Task: estimate the r2SCAN meta-GGA result for N on O's site in amorphous In-Ga oxide (In:Ga = 2:1) (at an O site originally bonded to Ga at 1.90 Å, In at 2.03 Å, In at 2.18 Å) (remark: a learned potential made the glass; not checked against measurements, and a related check on crystals missed; one site in one model).
Answer: (+1/-1) charge transition level above the VBM 1.40 eV

Task: estimate the dielectric-dependent range-separated hybrid r²SCAN result for Cd_Sn in free-standing monolayer 1T-SnS2 (remark: the defect holds the carrier little better than the perfect sheet does; the same atoms are lower as another defect; such values missed their lab check).
Answer: (+2/+1) charge transition level above the VBM 0.25 eV, (+2/+1) charge transition level below the CBM 3.33 eV and absolute (+2/+1) transition level (vacuum level = 0) -7.77 eV

Q: What does DD-RSH-CAM give for aluminum at an interstitial site (Al_i) in rhombohedral Bi3SbTe6 [R-3m] (atomically ordered alloy) (remark: a lower state may be missing; spin-orbit coupling matters here, and is left out; a charge may not be stable; this method missed its lab check)?
A: The (+3/+1) charge transition level above the VBM is 0.27 eV and the (+3/+1) charge transition level below the CBM is 0.31 eV.

Task: estimate the r²SCAN with HSE06 band edges + a polaron self-interaction correction result for an indium substitutional on yttrium (InY) in YAG (YAG) (remark: the host's gap may be too narrow).
Answer: (+1/0) charge transition level above the VBM 0.95 eV and (+1/0) charge transition level below the CBM 5.31 eV

Task: estimate the r2SCAN meta-GGA result for a nitrogen–fluorine defect pair (NO–FO) in baddeleyite (zirconia) (most favourable atomic arrangement for each defect charge) (remark: the pair may not be bound; its two charges lie on unlike sites or axes; not checked against measurements).
Answer: (+3/0) charge transition level above the VBM 0.87 eV, dε(+3/0)/dP, referenced to the VBM -2 meV/GPa and rate of change with pressure of EC − ET for the (+3/0) level 3 meV/GPa

Q: What does HSE06 hybrid DFT give for a chlorine substitutional on carbon (ClC) in monoclinic B4C (boron carbide) [Cm] (lattice site of multiplicity 2 and Wyckoff letter a, bonded to 4 B, bond lengths averaging 1.56 Å) (remark: the carriers may be the host's own; the host's gap may be too narrow)?
A: The (0/-2) charge transition level above the VBM is 3.04 eV and the (0/-2) charge transition level below the CBM is 0.75 eV.

Task: estimate the r²SCAN+rVV10 result for O_Se–V_Se complex with both defects in the same Se plane of free-standing monolayer 2H-WSe2 (remark: such values missed their lab check).
Answer: (0/-1) charge transition level above the VBM 1.48 eV, (0/-1) charge transition level below the CBM 0.22 eV and absolute (0/-1) transition level (vacuum level = 0) -3.86 eV

Task: estimate the DD-RSH-CAM result for a ruthenium substitutional on aluminum (RuAl) in AlAs (aluminum arsenide) (remark: less sure for a partly filled d or f shell; a charge may not be stable).
Answer: (-1/-2) charge transition level above the VBM 2.04 eV and (-1/-2) charge transition level below the CBM 0.19 eV

Q: What does r²SCAN+rVV10 + SOC give for substitutional defect S_Ti in an unsupported TiS3 sheet one monolayer thick (remark: such values missed their lab check)?
A: The (+1/0) charge transition level above the VBM is -0.31 eV, the (+1/0) charge transition level below the CBM is 0.83 eV, the absolute (+1/0) transition level (vacuum level = 0) is -5.90 eV, the (0/-1) charge transition level above the VBM is 1.27 eV, the (0/-1) charge transition level below the CBM is -0.75 eV and the absolute (0/-1) transition level (vacuum level = 0) is -4.32 eV.

Task: estimate the HISS result for a sulfur substitutional on carbon (SC) in 4H-silicon carbide [P63mc] (at a hexagonal (h) C lattice site, total spin moment 1 μB in the +1 charge state and 0 μB in the 0 charge state) (remark: this method missed its lab check).
Answer: (+1/0) charge transition level above the VBM 3.18 eV and (+1/0) charge transition level below the CBM 0.50 eV
Experiment gives SiC (4H, P63mc) a defect level below the conduction band of 410 meV (for S, donor, cubic site (assignment uncertain), Hall effect) and a defect level below the conduction band of 410 meV, or 0.41 eV (for S, donor, deeper level, assigned to cubic site, Hall effect).

Q: What does G₀W₀@r²SCAN + r²SCAN relaxation energies give for a tin substitutional on silicon (SnSi) in α-quartz silica [P3221] (remark: a charge may not be stable; the host's gap may be too narrow; not converged with the cell's size; not checked against measurements)?
A: The (0/-1) charge transition level above the VBM is 7.36 eV and the (-1/-2) charge transition level above the VBM is 7.27 eV.

Task: estimate the HSE06 hybrid DFT result for H on Se's site in orthorhombic Sb2Se3 [Pnma] (on the 4c site with 3 Sb neighbours at a mean 2.87 Å) (remark: this method missed its lab check).
Answer: (+1/-1) charge transition level above the VBM 1.09 eV and (+1/-1) charge transition level below the CBM 0.37 eV

Task: estimate the DD-RSH-CAM result for Ba on Ge's site in GeSi3 [P-4m2] (an ordered alloy) (remark: a charge may not be stable; this method missed its lab check).
Answer: (-1/-2) charge transition level above the VBM 0.84 eV and (-1/-2) charge transition level below the CBM 0.05 eV

Q: What does G₀W₀@r²SCAN + r²SCAN relaxation energies give for a phosphorus substitutional on beryllium (PBe) in bromellite (beryllium oxide) (remark: the host's gap may be too narrow; not converged with the cell's size; not checked against measurements)?
A: The (+1/0) charge transition level above the VBM is 6.65 eV, the (0/-1) charge transition level above the VBM is 6.70 eV and the (-1/-2) charge transition level above the VBM is 7.83 eV.

Task: estimate the DD-RSH-CAM result for a niobium substitutional on zirconium (NbZr) in rhombohedral Pb2ZrTiO6 (PZT 50/50) [R3m] (remark: less sure for a partly filled d or f shell; the carriers may be the host's own; a charge may not be stable; this method missed its lab check).
Answer: (0/-1) charge transition level above the VBM 3.61 eV and (0/-1) charge transition level below the CBM 0.78 eV

Task: estimate the DD-RSH-CAM result for arsenic at an interstitial site (As_i) in corundum (alumina) (remark: a lower state may be missing; the guest may have taken a host atom's site; an unsure finite-size correction; the host's gap may be too wide; this method missed its lab check).
Answer: (+5/+3) charge transition level above the VBM 3.28 eV and (+5/+3) charge transition level below the CBM 6.70 eV